Simulation summary

Task: estimate the r2SCAN+rVV10 with HSE06 band edges result for WSe2 on Bi2Te3.
Answer: conduction band step from Bi<sub>2</sub>Te<sub>3</sub> to WSe<sub>2</sub> 1.46 eV

Task: estimate the r2SCAN+rVV10 result for a cubic LaPd<sub>3</sub>(110)/fcc nickel(110) junction.
Answer: work of separation W<sub>sep</sub> 3.45 J m-2, minimum interfacial distance 2.43 Å and contact potential -0.125 eV

Task: estimate the r2SCAN+rVV10 with HSE06 band edges result for a molybdenum sulfide selenide/ZrSeS van der Waals heterostructure (remark: this method failed a lab check: barrier for holes).
Answer: valence band step from MoSeS to ZrSeS 0.0604 eV

Q: What does HSE06 + SOC give for the interface of Cd<sub>0.625</sub>Zn<sub>0.375</sub>Se with Cd<sub>0.4375</sub>Zn<sub>0.5625</sub>Se, pseudomorphic on InP(001)?
A: The conduction band step from Cd0.625Zn0.375Se to Cd0.4375Zn0.5625Se is 0.157 eV, the valence band step from Cd0.4375Zn0.5625Se to Cd0.625Zn0.375Se is 0.00136 eV, the calculated band gap E<sub>g</sub> of Cd0.625Zn0.375Se is 1.62 eV and the calculated band gap E<sub>g</sub> of Cd0.4375Zn0.5625Se is 1.78 eV.

Task: estimate the a dielectric-dependent hybrid + SOC result for Ca0.5Pb0.5Zr0.75Hf0.25O3/PbZr0.75Ti0.25O3 on CaZrO3(001) (remark: this method failed a lab check: barrier for electrons).
Answer: conduction band step from Ca<sub>0.5</sub>Pb<sub>0.5</sub>Zr<sub>0.75</sub>Hf<sub>0.25</sub>O<sub>3</sub> to PbZr<sub>0.75</sub>Ti<sub>0.25</sub>O<sub>3</sub> -1.66 eV

Q: What does HSE06 with r2SCAN's spin-orbit shift give for a MoSi<sub>2</sub>N<sub>4</sub>/bismuth triiodide van der Waals heterostructure?
A: The calculated band gap E<sub>g</sub> of BiI<sub>3</sub> is 2.16 eV and the calculated band gap E<sub>g</sub> of MoSi<sub>2</sub>N<sub>4</sub> is 2.40 eV.

Q: What does r2SCAN+rVV10 give for a hexagonal gallium(II) sulfide (0001)/cubic zirconia(111) junction, lattice match 2?
A: The work of separation W<sub>sep</sub> is 0.279 J m-2, the minimum interfacial distance is 3.09 Å and the interface dipole barrier is 0.0201 eV.

Task: estimate the r2SCAN+rVV10 with HSE06 band edges result for Pnma NiGe(101) on Fm-3m K2O(111) (remark: this method failed a lab check: a barrier's change between two metals on one substrate).
Answer: n-type SBH 2.56 eV and p-type SBH 0.659 eV

Q: What does r2SCAN+rVV10 give for R3m Ga3PO7(11-20) on P42/mnm SnO2(100)?
A: The work of separation W<sub>sep</sub> is 1.42 J m-2, the minimum interfacial distance is 1.82 Å and the interface dipole barrier is -0.413 eV.

Q: What does r2SCAN+rVV10 with HSE06 band edges give for PtSe2 on Mo0.75W0.25Se2 (remark: this method failed a lab check: barrier for holes)?
A: The valence band step from PtSe<sub>2</sub> to Mo<sub>0.75</sub>W<sub>0.25</sub>Se<sub>2</sub> is 0.290 eV.

Q: What does r2SCAN+rVV10 give for Cmcm CrB(111) on Fm-3m CaF2(110)?
A: The minimum interfacial distance is 2.16 Å and the interface dipole barrier is 1.68 eV.

Task: estimate the DFT (r2SCAN) result for Sc<sub>3</sub>InO (scandium indium oxide) (Pm-3m, #221).
Answer: ΔE<sub>f</sub> -1.6 eV atom⁻¹